compound  case  functional  remark  result
CH3C(CH)OH_ads → CH3C(CH)O_ads + H_ads on aluminum-terminated RuAl(100)  -  r²SCAN+rVV10//rev-vdW-DF2  the same calculation in rev-vdW-DF2 missed its lab check  barrier height from the adsorbed reactant to the transition state 0.44 eV
dissociation of adsorbed IrH(PF3)4 into adsorbed Ir(PF3)4 and an adsorbed H atom on Si-terminated IrSi(011) (axes b < a < c)  -  r²SCAN+rVV10//rev-vdW-DF2  the same calculation in rev-vdW-DF2 missed its lab check; the barrier may be too low, as DFT didn't follow the whole path  barrier height from the adsorbed reactant to the transition state 0.21 eV; ETS relative to the gas-phase reactant -1.04 eV
the reaction Ti(C2H5)F3* → TiF3* + C2H5* on Al-terminated Al3Ti(110)  -  rev-vdW-DF2  this method missed its lab check  barrier height from the adsorbed reactant to the transition state 0.98 eV
Al(CH3)2Br* → Al(CH3)2* + Br* on Mo(321)  -  optB88-vdW//rev-vdW-DF2  the same calculation in rev-vdW-DF2 missed its lab check; the barrier may be too low, as DFT didn't follow the whole path  barrier height from the adsorbed reactant to the transition state 0.15 eV; ETS relative to the gas-phase reactant -2.64 eV
HCO(ads) → CH(ads) + O(ads) on ε-TaN(10-11) (N termination)  -  rev-vdW-DF2  this method missed its lab check  barrier height from the adsorbed reactant to the transition state 1.16 eV
the reaction Ru(dmbd)* → Ru(CH3C(CH)C(CH2)CH3)* + H* on Ru(0001)  dmbd: 2,3-dimethylbutadiene  RPBE//rev-vdW-DF2  -  barrier height from the adsorbed reactant to the transition state 0.98 eV
Al(CH3CH(CH2)CH3)2(Me-amd)(ad) → Al(CH3CH(CH2)CH3)(Me-amd)(ad) + CH3CH(CH2)CH3(ad) (RhAl(110) slab, Al/Rh termination)  Me-amd: N,N'-dimethylacetamidinate  r²SCAN+rVV10//rev-vdW-DF2  the same calculation in rev-vdW-DF2 missed its lab check  barrier height from the adsorbed reactant to the transition state 0.38 eV; ETS relative to the gas-phase reactant -1.96 eV
CoSi(100), Co/Si-terminated: SiH2SiH2* → 2 SiH2*  -  RPBE//rev-vdW-DF2  the saddle has no imaginary mode on a rigid slab  barrier height from the adsorbed reactant to the transition state 0.62 eV
CH3NH2(ads) → CH3(ads) + NH2(ads) on HfSi(210) (Si termination, cell axes b < c < a)  -  r²SCAN+rVV10//rev-vdW-DF2  the same calculation in rev-vdW-DF2 missed its lab check  barrier height from the adsorbed reactant to the transition state 2.28 eV; ETS relative to the gas-phase reactant 0.67 eV
dissociation of adsorbed SiF2 into adsorbed SiF and an adsorbed F atom on Si-terminated MnP-type RhSi(011) (axes b < a < c)  -  optB88-vdW//rev-vdW-DF2  the same calculation in rev-vdW-DF2 missed its lab check  barrier height from the adsorbed reactant to the transition state 0.49 eV; ETS relative to the gas-phase reactant -1.94 eV
elementary step CH2* → CH* + H* on Si-terminated MoSi2(10-11) (hexagonal phase)  -  optB88-vdW//rev-vdW-DF2  the same calculation in rev-vdW-DF2 missed its lab check  barrier height from the adsorbed reactant to the transition state 0.85 eV
the reaction CH3CHNHCH3* → CH3CNHCH3* + H* on Ir(111)  -  RPBE//rev-vdW-DF2  -  barrier height from the adsorbed reactant to the transition state 0.58 eV